Relaxed structures from a DFT study of the reaction SiH2I2* → SiHI2* + H* on Si-terminated CoSi2(111) precovered with 6.3 CH2CHCH2 per nm²

They can include metastable forms and reference structures, such as a clean host or a free molecule. Learned potentials proposed many of the starting structures, and made any amorphous part.

A slab (C21Co36H35Si72), relaxed in rev-vdW-DF2 with the first 54 atoms held:
164
Lattice="11.3475 0 0 -5.6737 9.8272 0 0 0 30" pbc="T T F"
Si 0 2.184 6
Si 3.783 2.184 6
Si 7.565 2.184 6
Si -1.891 5.46 6
Si 1.891 5.46 6
Si 5.674 5.46 6
Si -3.782 8.735 6
Si 0 8.735 6
Si 3.783 8.735 6
Co 1.891 1.092 6.772
Co 5.674 1.092 6.772
Co 9.456 1.092 6.772
Co 0 4.368 6.772
Co 3.783 4.368 6.772
Co 7.565 4.368 6.772
Co -1.891 7.643 6.772
Co 1.891 7.643 6.772
Co 5.674 7.643 6.772
Si 0 0 7.544
Si 3.783 0 7.544
Si 7.565 0 7.544
Si -1.891 3.276 7.544
Si 1.891 3.276 7.544
Si 5.674 3.276 7.544
Si -3.783 6.552 7.544
Si 0 6.552 7.544
Si 3.783 6.552 7.544
Si 1.891 1.092 9.088
Si 5.674 1.092 9.088
Si 9.456 1.092 9.088
Si 0 4.368 9.088
Si 3.783 4.368 9.088
Si 7.565 4.368 9.088
Si -1.891 7.643 9.088
Si 1.891 7.643 9.088
Si 5.674 7.643 9.088
Co 0 0 9.861
Co 3.783 0 9.861
Co 7.565 0 9.861
Co -1.891 3.276 9.861
Co 1.891 3.276 9.861
Co 5.674 3.276 9.861
Co -3.783 6.552 9.861
Co 0 6.552 9.861
Co 3.783 6.552 9.861
Si 0 2.184 10.633
Si 3.783 2.184 10.633
Si 7.565 2.184 10.633
Si -1.891 5.46 10.633
Si 1.891 5.46 10.633
Si 5.674 5.46 10.633
Si -3.782 8.735 10.633
Si 0 8.735 10.633
Si 3.783 8.735 10.633
Si 5.659 3.255 12.129
Si 3.797 6.546 12.133
Si 1.905 9.809 12.127
Si 1.844 3.239 12.152
Si -1.882 3.299 12.169
Si -3.747 6.54 12.166
Si -0.049 6.503 12.172
Si -5.651 9.805 12.176
Si -1.937 9.767 12.156
Co 1.874 5.431 12.889
Co -0.024 8.701 12.884
Co 3.713 2.127 12.97
Co 7.525 2.152 12.992
Co 5.657 5.428 13.005
Co 3.762 8.706 13.021
Co -0.037 2.191 13.081
Co -1.893 5.477 13.192
Co -3.742 8.661 13.179
Si 5.633 1.042 13.455
Si 9.432 1.069 13.542
Si 3.75 4.344 13.48
Si 7.55 4.339 13.545
Si 1.856 7.615 13.486
Si 1.849 1.057 13.605
Si 5.654 7.621 13.567
Si 0.061 4.405 13.724
Si -1.769 7.685 13.84
Si 4.411 2.527 15.176
Si 2.438 5.72 15.2
Si 0.402 8.984 15.185
Si 8.145 2.482 15.272
Si 6.256 5.782 15.294
Si 4.339 9.051 15.348
Si 0.608 2.53 15.374
Co 6.283 1.373 15.543
Si -1.32 5.762 15.473
Si -3.162 9.021 15.487
Co 4.38 4.707 15.597
Co 2.413 7.963 15.617
Co 2.546 1.425 15.691
Co 10.062 1.42 15.653
Co 8.155 4.656 15.674
Co 6.252 7.97 15.689
Co 0.598 4.719 16.077
Co -1.344 7.919 16.368
Si 0.658 6.912 16.519
Si 8.111 0.335 16.612
Si 4.45 0.491 16.621
Si 2.607 3.589 16.602
Si 6.246 3.584 16.564
Si 4.316 6.879 16.648
Si 0.632 0.347 16.685
Si -1.385 3.521 16.692
Si -3.361 6.759 16.764
C 0.64 4.275 18.158
C -0.505 7.474 18.28
C -1.503 8.525 18.326
H 6.848 2.223 18.353
C 6.391 3.221 18.439
C -0.609 3.446 18.442
C 2.004 3.643 18.406
H 6.527 5.87 18.414
H 2.888 6.161 18.391
C 4.521 0.139 18.486
C 3.956 6.414 18.529
C 2.496 9.758 18.52
C 0.326 0.087 18.606
H -0.372 2.391 18.592
H 4.491 5.458 18.645
C 7.425 6.488 18.594
H 1.758 8.94 18.561
H 3.47 9.258 18.568
H 10.643 0.467 18.654
H 0.58 5.239 18.673
H -0.851 6.514 18.669
H 0.459 7.767 18.731
H -2.469 8.25 18.743
H 5.92 8.822 18.692
H 1.955 2.616 18.785
H 4.279 2.742 18.839
H 5.521 0.308 18.897
H 7.161 3.844 18.91
H 7.054 7.417 19.044
H 3.775 0.681 19.076
H 2.632 4.232 19.085
H -2.539 4.88 19.06
C 5.187 3.134 19.304
H -1.176 3.772 19.324
C -3.012 5.755 19.509
C 7.975 0.797 19.72
C 1.062 0.645 19.773
C 4.078 7.198 19.793
H 6.949 1.108 19.939
H 0.875 1.697 20.002
H 3.33 7.971 19.973
H -3.613 8.743 20.523
H 9.95 0.857 20.552
C 8.902 1.152 20.621
C 5.153 3.46 20.601
C -3.83 9.805 20.632
H 5.718 6.19 20.713
C -2.733 6.031 20.789
C 4.959 6.969 20.777
H 6.037 3.85 21.113
H 4.24 3.36 21.191
H -3.172 6.879 21.318
H -2.044 5.403 21.359
H 2.294 0.483 21.488
H 8.619 1.745 21.492
H 4.934 7.565 21.691
